Simulation summary

We ran HSE06 on r²SCAN geometries on an O atom (bonded to 2 In and 1 Ga; 2.53 Å from the defect) at an O vacancy holding two H (charge +2; as one H on metal and a hydroxyl; the missing O was bonded to 2 In, 1 Ga and 1 Zn; nearest metals Ga at 1.7 Å, Zn at 2.2 Å, In at 2.3 Å, In at 2.3 Å and In at 3.7 Å) in amorphous InGaZnO4 (cooled at 270 K/ps) (remark: such values missed their lab check; a learned potential made the glass) and found that its quadrupole coupling C_Q of ¹⁷O is 6.91 MHz.